Fe2P-type GePt₂; MACE-MPA-0 (machine-learned potential); enthalpy of formation: -0.35 eV/atom
RuAg7 (space group I4/mmm); DFT-PBEsol; enthalpy of formation: 0.28 eV/atom
monoclinic La₃O₆Sc₂Y (space group C2/m), [001] axis strained uniaxially by -0.5%; DFT-PBEsol; atomic volume: 19.4 Å3/atom
tetragonal InIr₂U₂ (space group P4/mbm); DFT-PBEsol; enthalpy of formation: -0.34 eV/atom
tetragonal CuFePtZn (space group I-4m2); MACE-MPA-0 (machine-learned potential) (remark: without LO-TO splitting); maximum zone-center phonon frequency (no LO-TO splitting): 217 cm⁻¹
Li8WSe3O16 (space group P2); DFT-HSE06; enthalpy of formation: -1.57 eV/atom
KCaTa2O6 (space group Cmmm); SevenNet-0 (machine-learned potential); incompressibility: 163 GPa
GaAlBAs3 (space group Cm); AK13; direction-averaged hole mass m_h (harmonic mean): 0.234 m₀
rhombohedral GaInPSb (space group R3m), [11-20] axis strained uniaxially by -3%; DFT-PBEsol; strain energy: 4.883 meV/atom; uniaxial stress (tension positive): -1.573 GPa
orthorhombic BeCu₂Se₄Sn (space group Aem2); DFT (LDA); DOS near E_F (about ±0.4 eV): 0.286 states/eV per atom
rhombohedral CaO₃P (space group R-3); SevenNet-l3i5+D3(BJ) (machine-learned potential) (remark: without LO-TO splitting); maximum zone-center phonon frequency (no LO-TO splitting): 711 cm⁻¹
B4 MgSe, [11-20] axis strained uniaxially by -1.5%; DFT-r2SCAN; direction-averaged hole mass m_h (harmonic mean): 0.624 m₀; strain energy: 0.943 meV/atom; uniaxial stress (tension positive): -0.760 GPa
Co3Ni2Cu (space group P3m1); DFT-PBEsol; net magnetization: 1.01 Bohr magnetons per atom
orthorhombic Li₂NaS₂Se₂Ta (space group Fmm2); DFT-HSE06; conduction-band effective mass: 0.95 m₀
monoclinic Bi₂S₃SbSc₆ (space group C2/m); N12; DOS near E_F (about ±0.4 eV): 0.539 states/eV per atom
orthorhombic Ag₂BaHfSe₄ (space group I222); DFT (LDA) (remark: doubtful: it includes the strain energy of another functional's geometry); enthalpy of formation: -0.96 eV/atom
monoclinic CdCl₂SSr (space group P2/m); rVV10; atomic volume: 26.3 Å3/atom
Mg7Zn (space group P-6m2), -0.5% uniaxial strain along [1-100]; SevenNet-0 (machine-learned potential); atomic volume: 21.7 Å3/atom
hexagonal As₂Mg₆Mn (space group P-62m), [0001] axis strained uniaxially by +0.75%; TM; atomic volume: 19.5 Å3/atom
CuGaOTe (space group P4/nmm); BEEF-vdW; DOS near E_F (about ±0.2 eV): 0.516 states/eV per atom
tetragonal AlInMn₂ (space group P4/mmm); HSE03; calculated E_g: 0.00 eV
SSe₃Sn₂, two-dimensional structure; rSCAN (remark: doubtful); EA: 5.40 eV
orthorhombic CuPt₅ (space group Amm2); DFT-r2SCAN; atomic volume: 14.9 Å3/atom
orthorhombic Hf₄O₁₁Sr₄ (space group Amm2); DFT-r2SCAN; R at 589 nm: 12.60 %; refractive index n (λ = 589 nm): 2.055; extinction coefficient κ (λ = 589 nm): 0.268; refractive index n (λ = 193 nm): 2.420; extinction coefficient κ (λ = 193 nm): 0.802